| Formula | Case | Method | Remark | Outward translational energy of desorbed CuH (estimated, 4.787 eV recoil) [eV] | Outward translational energy of desorbed CuH (estimated, 5.348 eV recoil) [eV] | Outward translational energy of desorbed CuH (estimated, 6.305 eV recoil) [eV] |
|---|---|---|---|---|---|---|
| initially clean Cu(110) with 1.4 H atoms added per nm² | recoil ejection of CuH from the surface, kick along the outward normal to the group CuH as a whole with ligands that it shared with its neighbours, which has 7 Cu-Cu and 2 H-Cu bonds to the surface and whose Cu lies 0.51 Å below the highest atom, 0.72 nm² cell at 0 K | r²SCAN molecular dynamics | not checked against measurements | 0.20 | 0.88 | 1.94 |